Simulation summary

| compound | space group | functional | average in-plane electron effective mass [mₑ] |
|---|---|---|---|
| Zn2SeCl2 | I-4m2 | r2SCAN+rVV10 | 0.28 |